{"formula": "low-k organosilicate glass (SiCOH) with a 2:3 CH3:Si ratio (Si27C18O45H54 supercell)", "case": "one CO2 molecule, bottleneck of one cell, d(center–nearest atom) = 1.95 Å in the unperturbed host, guest–host d_min = 2.27 Å for O···H", "xc": "transition-state theory on r2SCAN+rVV10", "remark": "not checked against measurements; the glass is a bond-switching model; uncertain by an order of magnitude or more; a real film may be far more permeable", "log10 of the permeability in mol/(m s Pa) (that cell's, dilute gas, 25 °C)": -13.6, "log10 of the permeability in mol/(m s Pa) (that cell's, dilute gas, 200 °C)": -13.9, "log10 of the permeability in mol/(m s Pa) (that cell's, dilute gas, 400 °C)": -14.0}
{"formula": "amorphous Si42C10O64 cell representing H-free SiOC with 9 at.% C", "case": "one Ar atom, bottleneck of one cell, ring = 9 Si + 9 O, d(bottleneck center–nearest atom) = 2.46 Å in the unperturbed host, guest–host d_min = 2.61 Å for Ar···O", "xc": "transition-state theory on r2SCAN+rVV10", "remark": "not checked against measurements; the glass is a bond-switching model; uncertain by an order of magnitude or more; a real film may be far more permeable", "log10 of the permeability in mol/(m s Pa) (that cell's, dilute gas, 200 °C)": -19.9, "log10 of the permeability in mol/(m s Pa) (that cell's, dilute gas, 400 °C)": -18.1, "log10 of the permeability in mol/(m s Pa) (that cell's, dilute gas, 900 °C)": -16.3}
{"formula": "hydrogenated amorphous carbon (a-C:H) with 36% H (modelled as C96H54)", "case": "one HCl molecule, at one cell's bottleneck, in a ring of 27 C atoms, centred 1.48 Å from the nearest atom of the undisturbed glass, closest contact H to C 1.45 Å", "xc": "transition-state theory on r2SCAN+rVV10", "remark": "not checked against measurements; the glass is a bond-switching model; may hold only below about 10^4 Pa; for the intact gas, which may also react with the glass; uncertain by an order of magnitude or more; a real film may be far more permeable", "log10 of the permeability in mol/(m s Pa) (that cell's, dilute gas, 25 °C)": -75.6}
{"formula": "hydrogenated amorphous silicon carbon nitride (SiCN:H) with 21 at.% H (model composition Si46N32C26H28)", "case": "one triplet O2 molecule", "xc": "transition-state theory on r2SCAN+rVV10", "remark": "not checked against measurements; the glass is a bond-switching model; the search can miss sites where the gas takes an electron or reacts; for the intact gas, which may also react with the glass; may be too low, as a cell with no path isn't counted; uncertain by an order of magnitude or more; a real film may be far more permeable; in some cells another electronic state may be lower", "log10 of the permeability in mol/(m s Pa) (dilute gas, 25 °C, median over 3 cells)": -35.4, "log10 of the permeability in mol/(m s Pa) (dilute gas, 200 °C, median over 3 cells)": -28.0, "log10 of the permeability in mol/(m s Pa) (dilute gas, 400 °C, median over 3 cells)": -24.2}
{"formula": "Si36F8O68 model of FSG (SiOF) containing 7 atom % F", "case": "one triplet O2 molecule", "xc": "transition-state theory on r2SCAN on r2SCAN+rVV10 geometries", "remark": "not checked against measurements; the glass is a bond-switching model; the search can miss sites where the gas takes an electron or reacts; uncertain by an order of magnitude or more; a real film may be far more permeable; in some cells the top is approximate, as no saddle converged", "log10 of the permeability in mol/(m s Pa) (dilute gas, 25 °C, median over 5 cells)": -24.7, "log10 of the permeability in mol/(m s Pa) (dilute gas, 200 °C, median over 5 cells)": -21.1, "log10 of the permeability in mol/(m s Pa) (dilute gas, 400 °C, median over 5 cells)": -19.2, "log10 of the permeability in mol/(m s Pa) (dilute gas, 900 °C, median over 5 cells)": -17.2}
{"formula": "P-doped silica glass (PSG, atomic P/Si = 1/8, Si32P4O74 supercell)", "case": "one CO molecule", "xc": "transition-state theory on rev-vdW-DF2 on r2SCAN+rVV10 geometries", "remark": "not checked against measurements; the glass is a bond-switching model; uncertain by an order of magnitude or more; a real film may be far more permeable; in some cells what the saddle joins is unconfirmed, or the top is approximate, as no saddle converged", "log10 of the permeability in mol/(m s Pa) (dilute gas, 25 °C, median over 5 cells)": -31.7, "log10 of the permeability in mol/(m s Pa) (dilute gas, 200 °C, median over 5 cells)": -25.8, "log10 of the permeability in mol/(m s Pa) (dilute gas, 400 °C, median over 5 cells)": -22.7, "log10 of the permeability in mol/(m s Pa) (dilute gas, 900 °C, median over 5 cells)": -19.5}
{"formula": "borophosphosilicate glass with three B and two P to 14 Si (modelled as Si28B6P4O75)", "case": "one H2 molecule", "xc": "transition-state theory on r2SCAN on r2SCAN+rVV10 geometries", "remark": "not checked against measurements; the glass is a bond-switching model; uncertain by an order of magnitude or more; a real film may be far more permeable; in some cells one of the path's saddles is unconfirmed, so the barrier may be too low", "log10 of the permeability in mol/(m s Pa) (dilute gas, 25 °C, median over 5 cells)": -19.7, "log10 of the permeability in mol/(m s Pa) (dilute gas, 200 °C, median over 5 cells)": -17.1, "log10 of the permeability in mol/(m s Pa) (dilute gas, 400 °C, median over 5 cells)": -15.7, "log10 of the permeability in mol/(m s Pa) (dilute gas, 900 °C, median over 5 cells)": -14.3}
{"formula": "densified amorphous SiO2", "case": "one HF molecule, at one cell's bottleneck, in a ring of 10 Si and 10 O atoms, centred 1.9 Å from the nearest atom of the undisturbed glass, closest contact H to O 1.55 Å", "xc": "transition-state theory on r2SCAN+rVV10", "remark": "not checked against measurements; the glass is a bond-switching model; a lower path may be missing; uncertain by an order of magnitude or more; a real film may be far more permeable", "log10 of the permeability in mol/(m s Pa) (that cell's, dilute gas, 200 °C)": -21.6, "log10 of the permeability in mol/(m s Pa) (that cell's, dilute gas, 400 °C)": -19.8, "log10 of the permeability in mol/(m s Pa) (that cell's, dilute gas, 900 °C)": -17.8}